corundum (Al2O3), Tc replacing Al (TcAl), charge +2, spin 1, about C1 symmetry, nucleus: O with 1 Tc at 1.85 Å and 3 Al at 1.90 to 2.12 Å, 1.85 Å from the atom with the most spin; PBEsol on HSE06 geometries; ¹⁷O Fermi contact term 0.66 MHz; uniaxial hyperfine constant b of the oxygen-17 nucleus (A∥ = a + 2b) -6.59 MHz; ¹⁷O quadrupolar coupling constant CQ -2.30 MHz; atomic spin population (Voronoi partitioning) 0.082 electrons